Simulation summary

Y5AuGa4 (P4/mmm, #123); r2SCAN meta-GGA; hyperbolic spectral bandwidth Δ(ħω): 0.00 eV; average interband ε₂ between 800 and 2500 nm: 38
Y4Pt5Zn (C2/m); r2SCAN meta-GGA; hyperbolic spectral bandwidth Δ(ħω): 0.00 eV; average interband ε₂ between 800 and 2500 nm: 42
Pt6CdSn (P4/mmm, #123); r2SCAN meta-GGA; hyperbolic spectral bandwidth Δ(ħω): 0.00 eV; average interband ε₂ between 800 and 2500 nm: 34
Nb5Ag (Cmmm, #65); r2SCAN meta-GGA; hyperbolic spectral bandwidth Δ(ħω): 0.00 eV; average interband ε₂ between 800 and 2500 nm: 62
Fe3Rh4 (I4/mmm, #139); r2SCAN meta-GGA; hyperbolic spectral bandwidth Δ(ħω): 0.00 eV; average interband ε₂ between 800 and 2500 nm: 45
RhPt2Al4 (R-3m, #166); r2SCAN meta-GGA; hyperbolic spectral bandwidth Δ(ħω): 0.00 eV; average interband ε₂ between 800 and 2500 nm: 21
Mg6Pd5Sn (Immm, #71); r2SCAN meta-GGA; hyperbolic spectral bandwidth Δ(ħω): 0.00 eV; average interband ε₂ between 800 and 2500 nm: 33
Y2Au6Zn (P-3m1, #164); r2SCAN meta-GGA; hyperbolic spectral bandwidth Δ(ħω): 0.00 eV; average interband ε₂ between 800 and 2500 nm: 49
Sc3Ir2Pt (P4/mmm); r2SCAN meta-GGA; hyperbolic spectral bandwidth Δ(ħω): 0.00 eV; average interband ε₂ between 800 and 2500 nm: 43
Ti2RhCu (P4/mmm, #123); r2SCAN meta-GGA; hyperbolic spectral bandwidth Δ(ħω): 0.00 eV; average interband ε₂ between 800 and 2500 nm: 47
CaZn10In (Pmmm); r2SCAN meta-GGA; hyperbolic spectral bandwidth Δ(ħω): 0.00 eV; average interband ε₂ between 800 and 2500 nm: 64
Er4Ni13C4 (Cmmm, #65); r2SCAN meta-GGA; hyperbolic spectral bandwidth Δ(ħω): 0.00 eV; average interband ε₂ between 800 and 2500 nm: 38
ScAu3Zn2 (P-3m1, #164); r2SCAN meta-GGA; hyperbolic spectral bandwidth Δ(ħω): 0.00 eV; average interband ε₂ between 800 and 2500 nm: 54
WRh2Zn2 (Cmmm, #65); r2SCAN meta-GGA; hyperbolic spectral bandwidth Δ(ħω): 0.00 eV; average interband ε₂ between 800 and 2500 nm: 34
PdZn11In (C2/m, #12); r2SCAN meta-GGA; hyperbolic spectral bandwidth Δ(ħω): 0.00 eV; average interband ε₂ between 800 and 2500 nm: 73
ScNiGa (Pnma, #62); r2SCAN meta-GGA; hyperbolic spectral bandwidth Δ(ħω): 0.00 eV; average interband ε₂ between 800 and 2500 nm: 33
SrPtAuBi2 (P21/m, #11); r2SCAN+rVV10; hyperbolic spectral bandwidth Δ(ħω): 0.00 eV; average interband ε₂ between 800 and 2500 nm: 33
SrPdPtGa5 (Imm2, #44); r2SCAN meta-GGA; hyperbolic spectral bandwidth Δ(ħω): 0.00 eV; average interband ε₂ between 800 and 2500 nm: 40
AgGa3 (Pmm2, #25); r2SCAN meta-GGA; hyperbolic spectral bandwidth Δ(ħω): 0.00 eV; average interband ε₂ between 800 and 2500 nm: 62
Ti3ZnAl2 (P4/mmm, #123); r2SCAN meta-GGA; hyperbolic spectral bandwidth Δ(ħω): 0.00 eV; average interband ε₂ between 800 and 2500 nm: 33
Ti2Ni9Cu (P4/mmm); r2SCAN meta-GGA; hyperbolic spectral bandwidth Δ(ħω): 0.00 eV; average interband ε₂ between 800 and 2500 nm: 47
Ca3Ag7Al2 (R-3m); r2SCAN meta-GGA; hyperbolic spectral bandwidth Δ(ħω): 0.00 eV; average interband ε₂ between 800 and 2500 nm: 44
Pt3Al2 (P-3m1, #164); r2SCAN meta-GGA; hyperbolic spectral bandwidth Δ(ħω): 0.00 eV; average interband ε₂ between 800 and 2500 nm: 30
LaIrPd2Al4 (R-3m, #166); r2SCAN meta-GGA; hyperbolic spectral bandwidth Δ(ħω): 0.00 eV; average interband ε₂ between 800 and 2500 nm: 32